monoclinic hafnium dioxide in P2$_{1}$/c, Ba-for-Hf substitution adjacent to the H interstitial, charge 0, spin 1/2, about C1 symmetry, nucleus: Hf with 8 O at 2.04 to 2.88 Å, 2.15 Å from the atom with the most spin by PBEsol on HSE06 geometries (remark: this charge is never the stable one; the isotropic part lacks core polarization) => Hf-177 isotropic HFCC -8.82 MHz, axial part (A∥ − A$_{iso}$)/2 of the ¹⁷⁷Hf hyperfine tensor -0.42 MHz